Simulation summary

VWNi4 in Pmmm by r²SCAN => net magnetic moment 0.00 μB/atom
lead sulphide (PbS) in P213 by r2SCAN+rVV10 => density 6.65 g/cm³, energy above competing phases 252 meV/atom, cohesive energy 3.51 eV/atom; vs experiment: PbS (Fm-3m): cohesive energy 574.2 kJ/mol, or 2.976 eV per atom (standard enthalpy of atomisation at 298 K); PbS (rock salt, Fm-3m): density 7.6 g/cm³ (300 K)
VSiF6 in Fm-3m by HSE06 => computed band gap 4.76 eV
ordered MgTe0.5Se0.5 in I-42d by HSE06+D3 => net magnetic moment 0.00 μB/atom
calcium copper arsenide (CaCuAs) in P63/mmc, compare: mixture by LDA against the same mixture => energy in LDA above the mixture of its competing phases -97 meV per atom
radium cobalt niobium oxide (Ra2CoNbO6) in I4/mmm by r2SCAN+U => net magnetic moment 0.00 μB/atom
sodium calcium magnesium fluoride (Na2CaMgF6) in R3 by r2SCAN0 => formation energy -3.65 eV/atom
rubidium lead selenide (Rb2Pb2Se3) in R3 by r2SCAN+rVV10 => net magnetic moment 0.00 μB/atom
MnFeNi2Sb2 in P-4m2 by r²SCAN => net magnetic moment 1.43 μB/atom
rubidium palladium arsenide (RbPd3As2) in C2/m by r²SCAN => formation energy -0.46 eV/atom
RbVF3 in P63/mmc, transition: Néel by r2SCAN+U fit to orders, mean field => mean-field Néel temperature by the fit to orders 385 K
aluminium metaborate (AlB3O6) in P1 by r²SCAN => volume 8.3 Å³/atom